DFT results

[rev-vdW-DF2] TiCl4 adsorbed on Al-terminated γ-TiAl(110) precovered with 8.8 CH3 per nm², periodic surface cell of 1.37 square nanometres (remark: the surface itself rearranges; the layer rearranges into a higher form than its reference, and a lower one may exist; the layer has a lower arrangement that the search missed; the search may have missed a lower arrangement of the layer; may include a further rebuilding of the surface; the layer is metastable): shortest bond from adsorbate Ti to surface Ti = 2.74 Å, nearest-neighbour Ti_ads–Al_surf distance = 2.82 Å, nearest-neighbour Cl_ads–Al_surf distance = 2.35 Å, longest Ti–Cl bond in the adsorbed species = 2.40 Å